{"compound": "polar orthorhombic (Pca21) Hf0.5Zr0.5O2 with Cd on 9.38% of the cation sites and compensating vacancies on 4.69% of the O sites", "system": "stress-free, one quasi-random Zr15Hf14Cd3O61 cell, single domain, axis 1 the long one and 3 along the polarization as counted from fluorite", "method": "DFT-r2SCAN", "remark": "not checked against measurements; the polar phase is strongly distorted; a more distorted form of the stress-free polar phase is lower", "stress-form piezoelectric constant (e31) [C m⁻²]": 0.02, "stress-form piezoelectric constant (e32) [C m⁻²]": -0.95, "stress-form piezoelectric constant (e15) [C m⁻²]": 0.70, "stress-form piezoelectric constant (e24) [C m⁻²]": 1.33}
{"compound": "wurtzite AlN with Sb on 33.3% of the cation sites", "system": "stress-free, one quasi-random Al32Sb16N48 cell, single domain", "method": "DFT-HSE06", "remark": "not checked against measurements", "stress-form piezoelectric constant (e31) [C m⁻²]": 0.05, "stress-form piezoelectric constant (e15) [C m⁻²]": -0.18, "e31,f piezoelectric coefficient of a substrate-clamped film [C m⁻²]": -0.13}
{"compound": "polar orthorhombic (Pca21) HfO2 with Ga on 12.5% of the cation sites and Nb on 12.5% of the cation sites", "system": "stress-free, one quasi-random Hf24Ga4Nb4O64 cell, single domain, axis 1 the long one and 3 along the polarization as counted from fluorite", "method": "r2SCAN+rVV10", "remark": "not checked against measurements", "stress-form piezoelectric constant (e31) [C m⁻²]": -3.51, "stress-form piezoelectric constant (e32) [C m⁻²]": -2.17, "stress-form piezoelectric constant (e15) [C m⁻²]": -0.58, "stress-form piezoelectric constant (e24) [C m⁻²]": 0.79}
{"compound": "charge-compensated Mo-doped polar orthorhombic HfO2 (Pca2_1) with Mo on 12.5% and vacancies on 6.25% of the cation sites", "system": "stress-free, one Hf26Mo4O64 SQS, monodomain, 1 = long axis, 3 = polarization direction with fluorite as the nonpolar reference", "method": "DFT (LDA)", "remark": "not checked against measurements", "stress-form piezoelectric constant (e31) [C m⁻²]": -2.47, "stress-form piezoelectric constant (e32) [C m⁻²]": -2.27, "stress-form piezoelectric constant (e15) [C m⁻²]": -0.39, "stress-form piezoelectric constant (e24) [C m⁻²]": 0.65}
{"compound": "B-substituted wurtzite GaN (8.33% cation-site substitution)", "system": "(0001) film, -3% biaxial strain, one Ga44B4N48 SQS, single-domain", "method": "DFT-PBEsol", "remark": "not checked against measurements", "stress-form piezoelectric constant (e31) [C m⁻²]": -0.71, "stress-form piezoelectric constant (e15) [C m⁻²]": -0.44, "e31,f piezoelectric coefficient of a substrate-clamped film [C m⁻²]": -0.75}
{"compound": "Pca21 Sr:ZrO2 (6.25% Sr on the cation sublattice, 3.12% compensating V_O on the O sublattice, dopants filling adjacent (001) cation planes in sequence)", "system": "σ = 0, Zr30Sr2O62 simulation cell, monodomain, direction 1 = longest axis, direction 3 = +P defined from the fluorite structure", "method": "DFT (LDA)", "remark": "not checked against measurements", "stress-form piezoelectric constant (e31) [C m⁻²]": 0.11, "stress-form piezoelectric constant (e32) [C m⁻²]": -2.33, "stress-form piezoelectric constant (e15) [C m⁻²]": 0.05, "stress-form piezoelectric constant (e24) [C m⁻²]": 0.75}
{"compound": "polar Pca2₁ ZrO2 containing Lu on 18.8% of cation sites together with compensating O-site vacancies on 4.69% of O sites", "system": "stress-free, one Zr26Lu6O61 SQS, monodomain, 1 = long axis, 3 = polarization direction with fluorite as the nonpolar reference", "method": "DFT-r2SCAN", "remark": "not checked against measurements; the polar phase is strongly distorted", "stress-form piezoelectric constant (e31) [C m⁻²]": 0.43, "stress-form piezoelectric constant (e32) [C m⁻²]": -0.81, "stress-form piezoelectric constant (e15) [C m⁻²]": 0.16, "stress-form piezoelectric constant (e24) [C m⁻²]": 0.59}
{"compound": "polar Pca2₁ Hf0.5Zr0.5O2 containing In on 12.5% of cation sites together with compensating O-site vacancies on 3.12% of O sites", "system": "stress-free, one Hf14Zr14In4O62 SQS, monodomain, 1 = long axis, 3 = polarization direction with fluorite as the nonpolar reference", "method": "DFT-r2SCAN", "remark": "not checked against measurements", "stress-form piezoelectric constant (e31) [C m⁻²]": -0.88, "stress-form piezoelectric constant (e32) [C m⁻²]": -1.43, "stress-form piezoelectric constant (e15) [C m⁻²]": 0.00, "stress-form piezoelectric constant (e24) [C m⁻²]": 0.64}
{"compound": "ZrO2:(Al,Ta) in the polar Pca2₁ phase, on 6.25% and 6.25% of cation sites respectively", "system": "coherently strained (001) film, -2% biaxial, disorder represented by one Zr28Al2Ta2O64 quasirandom cell, single ferroelectric domain, 1-axis long, 3-axis parallel to the fluorite-referenced polarization", "method": "DFT (LDA)", "remark": "not checked against measurements", "stress-form piezoelectric constant (e31) [C m⁻²]": -1.02, "stress-form piezoelectric constant (e32) [C m⁻²]": -2.05, "stress-form piezoelectric constant (e15) [C m⁻²]": -0.09, "stress-form piezoelectric constant (e24) [C m⁻²]": 0.88}
{"compound": "polar orthorhombic (Pca21) Hf0.5Zr0.5O2 with Ga on 6.25% of the cation sites and compensating vacancies on 1.56% of the O sites", "system": "(001) film at -3% biaxial strain, one quasi-random Hf15Zr15Ga2O63 cell, single domain, axis 1 the long one and 3 along the polarization as counted from fluorite", "method": "DFT-r2SCAN", "remark": "not checked against measurements", "stress-form piezoelectric constant (e31) [C m⁻²]": -0.28, "stress-form piezoelectric constant (e32) [C m⁻²]": -1.76, "stress-form piezoelectric constant (e15) [C m⁻²]": 0.09, "stress-form piezoelectric constant (e24) [C m⁻²]": 1.01}
{"compound": "polar Pca2₁ HfO2 containing Mg on 3.12% of cation sites together with compensating O-site vacancies on 1.56% of O sites", "system": "coherently strained (111) film, +3% biaxial, disorder represented by one Hf31MgO63 quasirandom cell, single ferroelectric domain, 1-axis long, 3-axis parallel to the fluorite-referenced polarization", "method": "DFT (LDA)", "remark": "not checked against measurements", "stress-form piezoelectric constant (e31) [C m⁻²]": -1.77, "stress-form piezoelectric constant (e32) [C m⁻²]": -1.55, "stress-form piezoelectric constant (e15) [C m⁻²]": -0.24, "stress-form piezoelectric constant (e24) [C m⁻²]": 1.01}
{"compound": "wurtzite AlN with Li on 16.7% of the cation sites and Ta on 16.7% of the cation sites", "system": "stress-free, one quasi-random Al32Li8Ta8N48 cell, single domain", "method": "DFT (LDA)", "remark": "not checked against measurements", "stress-form piezoelectric constant (e31) [C m⁻²]": -1.01, "stress-form piezoelectric constant (e15) [C m⁻²]": -0.12, "e31,f piezoelectric coefficient of a substrate-clamped film [C m⁻²]": -5.66}
{"compound": "polar orthorhombic (Pca21) HfO2 with Sr on 3.12% of the cation sites and compensating vacancies on 1.56% of the O sites", "system": "(111) film at +3% biaxial strain, one quasi-random Hf31SrO63 cell, single domain, axis 1 the long one and 3 along the polarization as counted from fluorite", "method": "DFT-PBEsol", "remark": "not checked against measurements", "stress-form piezoelectric constant (e31) [C m⁻²]": -3.31, "stress-form piezoelectric constant (e32) [C m⁻²]": -2.12, "stress-form piezoelectric constant (e15) [C m⁻²]": -0.66, "stress-form piezoelectric constant (e24) [C m⁻²]": 0.54}
{"compound": "wurtzite-structure Al0.67Sc0.33N containing 8.33 at.% zinc and 8.33 at.% titanium relative to total cations", "system": "fully relaxed, single Al24Sc16Ti4Zn4N48 SQS, single domain", "method": "DFT-r2SCAN", "remark": "not checked against measurements", "stress-form piezoelectric constant (e31) [C m⁻²]": -0.66, "stress-form piezoelectric constant (e15) [C m⁻²]": -0.19, "e31,f piezoelectric coefficient of a substrate-clamped film [C m⁻²]": -2.84}
{"compound": "wurtzite-structure AlN containing 25 at.% calcium and 25 at.% silicon relative to total cations", "system": "fully relaxed, single Al24Ca12Si12N48 SQS, single domain", "method": "r2SCAN+rVV10", "remark": "not checked against measurements", "stress-form piezoelectric constant (e31) [C m⁻²]": -0.52, "stress-form piezoelectric constant (e15) [C m⁻²]": -0.22, "e31,f piezoelectric coefficient of a substrate-clamped film [C m⁻²]": -0.92}
{"compound": "polar orthorhombic (Pca21) ZrO2 with Tm on 18.8% of the cation sites and compensating vacancies on 4.69% of the O sites", "system": "stress-free, one quasi-random Zr26Tm6O61 cell, single domain, axis 1 the long one and 3 along the polarization as counted from fluorite", "method": "r2SCAN+rVV10", "remark": "not checked against measurements; the polar phase is strongly distorted", "stress-form piezoelectric constant (e31) [C m⁻²]": 0.45, "stress-form piezoelectric constant (e32) [C m⁻²]": -0.67, "stress-form piezoelectric constant (e15) [C m⁻²]": 0.22, "stress-form piezoelectric constant (e24) [C m⁻²]": 0.52}
{"compound": "polar orthorhombic (Pca21) Hf0.5Zr0.5O2 with Te on 12.5% of the cation sites", "system": "stress-free, one quasi-random Hf14Zr14Te4O64 cell, single domain, axis 1 the long one and 3 along the polarization as counted from fluorite", "method": "DFT-r2SCAN", "remark": "not checked against measurements", "stress-form piezoelectric constant (e31) [C m⁻²]": -1.69, "stress-form piezoelectric constant (e32) [C m⁻²]": -1.04, "stress-form piezoelectric constant (e15) [C m⁻²]": -0.49, "stress-form piezoelectric constant (e24) [C m⁻²]": 0.70}
{"compound": "polar Pca2₁ HfO2 containing Sc on 6.25% of cation sites together with compensating O-site vacancies on 1.56% of O sites", "system": "coherently strained (111) film, +3% biaxial, disorder represented by one Hf30Sc2O63 quasirandom cell, single ferroelectric domain, 1-axis long, 3-axis parallel to the fluorite-referenced polarization", "method": "DFT-r2SCAN", "remark": "not checked against measurements", "stress-form piezoelectric constant (e31) [C m⁻²]": -6.45, "stress-form piezoelectric constant (e32) [C m⁻²]": -3.57, "stress-form piezoelectric constant (e15) [C m⁻²]": -0.86, "stress-form piezoelectric constant (e24) [C m⁻²]": 0.54}
{"compound": "vacancy-compensated La-doped Pca2₁ ZrO2 (La on 12.5% of cation sites, vacancies on 3.12% of O sites) with the dopants filling adjacent cation planes normal to b in turn", "system": "σ = 0, Zr28La4O62 simulation cell, monodomain, direction 1 = longest axis, direction 3 = +P defined from the fluorite structure", "method": "DFT (LDA)", "remark": "not checked against measurements; linear only in small strains", "stress-form piezoelectric constant (e31) [C m⁻²]": 1.28, "stress-form piezoelectric constant (e32) [C m⁻²]": -1.40, "stress-form piezoelectric constant (e15) [C m⁻²]": -0.26, "stress-form piezoelectric constant (e24) [C m⁻²]": 0.64}
{"compound": "polar Pca2₁ HfO2 containing Y on 6.25% of cation sites together with compensating O-site vacancies on 1.56% of O sites", "system": "coherently strained (111) film, +3% biaxial, disorder represented by one Hf30Y2O63 quasirandom cell, single ferroelectric domain, 1-axis long, 3-axis parallel to the fluorite-referenced polarization", "method": "DFT (LDA)", "remark": "not checked against measurements", "stress-form piezoelectric constant (e31) [C m⁻²]": -2.60, "stress-form piezoelectric constant (e32) [C m⁻²]": -1.95, "stress-form piezoelectric constant (e15) [C m⁻²]": -0.40, "stress-form piezoelectric constant (e24) [C m⁻²]": 0.78}
{"compound": "Sc-substituted wurtzite AlN (41.7% cation-site substitution)", "system": "(0001) film, +1% biaxial strain, one Al28Sc20N48 SQS, single-domain", "method": "r2SCAN+rVV10", "remark": "not checked against measurements", "stress-form piezoelectric constant (e31) [C m⁻²]": -0.81, "stress-form piezoelectric constant (e15) [C m⁻²]": -0.15, "e31,f piezoelectric coefficient of a substrate-clamped film [C m⁻²]": -4.08}
{"compound": "polar Pca2₁ Hf0.5Zr0.5O2 containing Sb on 12.5% of cation sites together with compensating O-site vacancies on 3.12% of O sites", "system": "stress-free, one Hf14Zr14Sb4O62 SQS, monodomain, 1 = long axis, 3 = polarization direction with fluorite as the nonpolar reference", "method": "DFT-HSE06", "remark": "not checked against measurements", "stress-form piezoelectric constant (e31) [C m⁻²]": -2.59, "stress-form piezoelectric constant (e32) [C m⁻²]": -2.29, "stress-form piezoelectric constant (e15) [C m⁻²]": -0.91, "stress-form piezoelectric constant (e24) [C m⁻²]": 0.64}
{"compound": "wurtzite AlN with Ca on 16.7% of the cation sites and Si on 16.7% of the cation sites", "system": "(0001) film at -3% biaxial strain, one quasi-random Al32Ca8Si8N48 cell, single domain", "method": "DFT-PBEsol", "remark": "not checked against measurements", "stress-form piezoelectric constant (e31) [C m⁻²]": -0.79, "stress-form piezoelectric constant (e15) [C m⁻²]": -0.62, "e31,f piezoelectric coefficient of a substrate-clamped film [C m⁻²]": -0.99}
{"compound": "polar orthorhombic ZrO2 (space group 29) with a cation-site Si fraction of 6.25%", "system": "coherently strained (001) film, -3% biaxial, disorder represented by one Zr30Si2O64 quasirandom cell, single ferroelectric domain, 1-axis long, 3-axis parallel to the fluorite-referenced polarization", "method": "DFT-PBEsol", "remark": "not checked against measurements", "stress-form piezoelectric constant (e31) [C m⁻²]": -0.48, "stress-form piezoelectric constant (e32) [C m⁻²]": -1.86, "stress-form piezoelectric constant (e15) [C m⁻²]": 0.08, "stress-form piezoelectric constant (e24) [C m⁻²]": 0.93}
{"compound": "polar Pca2₁ ZrO2 containing Al on 6.25% of cation sites together with compensating O-site vacancies on 1.56% of O sites", "system": "coherently strained (111) film, +2% biaxial, disorder represented by one Zr30Al2O63 quasirandom cell, single ferroelectric domain, 1-axis long, 3-axis parallel to the fluorite-referenced polarization", "method": "DFT-r2SCAN", "remark": "not checked against measurements", "stress-form piezoelectric constant (e31) [C m⁻²]": -1.97, "stress-form piezoelectric constant (e32) [C m⁻²]": -1.61, "stress-form piezoelectric constant (e15) [C m⁻²]": -0.17, "stress-form piezoelectric constant (e24) [C m⁻²]": 0.95}
{"compound": "polar orthorhombic (Pca21) ZrO2 with Gd on 18.8% of the cation sites and compensating vacancies on 4.69% of the O sites", "system": "stress-free, one quasi-random Zr26Gd6O61 cell, single domain, axis 1 the long one and 3 along the polarization as counted from fluorite", "method": "DFT-r2SCAN", "remark": "not checked against measurements; the polar phase is strongly distorted; a more distorted form of the stress-free polar phase is lower; linear only in small strains", "stress-form piezoelectric constant (e31) [C m⁻²]": -0.08, "stress-form piezoelectric constant (e32) [C m⁻²]": -0.48, "stress-form piezoelectric constant (e15) [C m⁻²]": 0.12, "stress-form piezoelectric constant (e24) [C m⁻²]": 0.75}
{"compound": "wurtzite GaN with La on 33.3% of the cation sites", "system": "(0001) film at -3% biaxial strain, one quasi-random Ga32La16N48 cell, single domain", "method": "DFT (LDA)", "remark": "not checked against measurements", "stress-form piezoelectric constant (e31) [C m⁻²]": -1.01, "stress-form piezoelectric constant (e15) [C m⁻²]": -0.80, "e31,f piezoelectric coefficient of a substrate-clamped film [C m⁻²]": -1.01}
{"compound": "Sb-substituted wurtzite GaN (33.3% cation-site substitution)", "system": "fully relaxed, single Ga32Sb16N48 SQS, single domain", "method": "DFT-HSE06", "remark": "not checked against measurements", "stress-form piezoelectric constant (e31) [C m⁻²]": -0.75, "stress-form piezoelectric constant (e15) [C m⁻²]": 0.03, "e31,f piezoelectric coefficient of a substrate-clamped film [C m⁻²]": 0.04}
{"compound": "HfO2:(Sc,P) in the polar Pca2₁ phase, on 9.38% and 9.38% of cation sites respectively", "system": "stress-free, one Hf26Sc3P3O64 SQS, monodomain, 1 = long axis, 3 = polarization direction with fluorite as the nonpolar reference", "method": "DFT-HSE06", "remark": "not checked against measurements", "stress-form piezoelectric constant (e31) [C m⁻²]": -1.86, "stress-form piezoelectric constant (e32) [C m⁻²]": -1.20, "stress-form piezoelectric constant (e15) [C m⁻²]": -0.20, "stress-form piezoelectric constant (e24) [C m⁻²]": 0.63}
{"compound": "polar orthorhombic (Pca21) HfO2 with Ba on 3.12% of the cation sites and compensating vacancies on 1.56% of the O sites", "system": "(001) film at -3% biaxial strain, one quasi-random Hf31BaO63 cell, single domain, axis 1 the long one and 3 along the polarization as counted from fluorite", "method": "DFT (LDA)", "remark": "not checked against measurements", "stress-form piezoelectric constant (e31) [C m⁻²]": -0.60, "stress-form piezoelectric constant (e32) [C m⁻²]": -1.72, "stress-form piezoelectric constant (e15) [C m⁻²]": 0.06, "stress-form piezoelectric constant (e24) [C m⁻²]": 0.80}
{"compound": "wurtzite AlN with Mg on 33.3% of the cation sites and Ta on 16.7% of the cation sites", "system": "stress-free, one quasi-random Al24Mg16Ta8N48 cell, single domain", "method": "r2SCAN+rVV10", "remark": "not checked against measurements", "stress-form piezoelectric constant (e31) [C m⁻²]": -0.59, "stress-form piezoelectric constant (e15) [C m⁻²]": -0.19, "e31,f piezoelectric coefficient of a substrate-clamped film [C m⁻²]": -3.04}
{"compound": "polar Pca2₁ Hf0.5Zr0.5O2 containing Sr on 6.25% of cation sites together with compensating O-site vacancies on 3.12% of O sites", "system": "coherently strained (001) film, -2% biaxial, disorder represented by one Hf15Zr15Sr2O62 quasirandom cell, single ferroelectric domain, 1-axis long, 3-axis parallel to the fluorite-referenced polarization", "method": "DFT (LDA)", "remark": "not checked against measurements", "stress-form piezoelectric constant (e31) [C m⁻²]": -0.32, "stress-form piezoelectric constant (e32) [C m⁻²]": -2.05, "stress-form piezoelectric constant (e15) [C m⁻²]": 0.06, "stress-form piezoelectric constant (e24) [C m⁻²]": 0.67}